Calculations on BaEu₂(PO₄)₂ [R3̄m, #166] with r²SCAN yield a shortest P–O distance of 1.54 angstrom, a shortest Eu–O distance of 2.57 angstrom and a shortest Ba–O distance of 2.68 angstrom.

Calculations on Rb₃BiPu₂Te₆ [C2/m, #12] with r2SCAN+rVV10 yield a shortest Bi–Te distance of 3.16 angstrom, a shortest Pu–Te distance of 3.16 angstrom and a shortest Rb–Te distance of 3.63 angstrom.